1. a Ge dangling bond (backed by three Ge) near the interface of Al2O3 on Ge(001), 0.6 Å into the Ge from interface 2, the lower (001) face of Ge against Al2O3, total charge 0, reaction: among the atoms of Ge• + HCl, a step that breaks O-Al, Al-Cl, O-H and Al-Cl and forms Ge-Cl, Ge-H and Al-O: r2SCAN (remark: one path at one site in one model; a more direct path may be much lower; more than one step, with one saddle converged; not checked against measurements) transition-state energy relative to the isolated neutral dangling bond and gas-phase HCl 1.47 eV